Ag15 In1 S16 Se8 Sn7 Tc1 (space group P1, triclinic) by r2SCANh => ρ 5.14 g/cc, energy above the lowest-energy combination of other phases 62 meV/atom